With r²SCAN+D3(BJ), we obtain for a (010) slab of orthorhombic WYB4 in #55 (slab thickness = 5.8 Å) a surface energy of 3.0 J/m2.